According to PET-MAD-S 1.6 (machine-learned potential), AlGaN2V4 in P-6m2 has a bulk modulus of 197 GPa.

At the PET-OMAD-S (machine-learned potential) level, B2PSb in I-42d shows a bulk modulus of 135 GPa.

At the DFT (PBEsol) level, HfN3TaV in P-6 shows a bulk modulus of 279 GPa.

At the DFT (PBEsol) level, CdCu2S2SiTe2 in Fmm2 shows a bulk modulus of 66 GPa.